First-principles data

At the DFT (LDA) level, CdSiBi₂ (I4̄2d) (+2% uniaxial strain along [100]) shows an average volume per atom of 32.1 Å^3/atom.
According to hybrid DFT (HSE06), delafossite CuAlO₂ (R3̄m) (-1% biaxial strain in the (11-20) plane) has a theoretical energy band gap of 3.62 eV.
According to DFT (PBEsol), TiCrC₂ (R3m) has a DOS within ~0.2 eV of E_F of 0.083 states/eV per atom.
At the DFT (r2SCAN) level, In₂Sn (P6₃/mmc) shows an average volume per atom of 26.9 Å^3/atom.
According to r2SCAN+SOC, D022 NbPd₃ (I4/mmm) has a theoretical energy band gap of 0.00 eV.
According to rMS-RPBEl, TaTiW₂ (Fm3̄m) has a DOS within ~0.2 eV of E_F of 1.137 states/eV per atom and an average band velocity magnitude at E_F of 5.506 10⁵ m/s.
At the r2SCAN-L level, Zr₂GaSb₃ (P4̄m2) (+1.2% shear strain between [100] and [001]) shows a DOS within ~0.2 eV of E_F of 0.364 states/eV per atom, a strain energy E_s of 0.537 meV per atom and a shear stress of 0.632 GPa.
According to DFT (PBEsol), BaAg₂HfSe₃S (P1) has a cell parameter a of 6.418 angstrom, a cell parameter along the b axis of 6.444 angstrom, a length of lattice vector c of 6.651 angstrom, a mass per unit volume of 6.308 g cm⁻³ and a mean nearest-neighbour distance of 2.578 angstrom.
At the DFT (PBEsol) level, W₄VRu (P4/mmm) shows a theoretical energy band gap of 0.00 eV.
At the PBEsol+D3(BJ) level, CuSiSO₂ (Pmc2₁) (remark: doubtful: it includes the strain energy of another functional's geometry) shows a formation energy referenced to the Pmma phases of CuSiO₃ and CuSiS₃ of 5.164 meV per atom.
At the DFT (PBEsol) level, Pb₇SSe₅Te (R3m) shows a wavenumber of the lowest-lying optical phonon at the Brillouin zone centre (negative if imaginary) of 25.19 cm-1, a mean κ_lat (T = 300 K) of 1.391 W/(m·K), a phonon thermal conductivity perpendicular to the c-axis at 300 K of 1.343 W/(m·K), a lattice thermal conductivity κ_L along c at 300 K of 1.486 W/(m·K) and a κ_l,avg (300 K, no isotope scattering) of 1.394 W/(m·K).
According to DFT (PBEsol), MgScRu (P6̄2m) (remark: doubtful) has a DOS within ~0.2 eV of E_F of 0.526 states/eV per atom.